{"formula": "Sr2Sn", "sg": "Pnma", "xc": "HSE06, with r2SCAN's spin-orbit correction", "theoretical band-gap energy (Eg) in the PV cell [eV]": 0.56}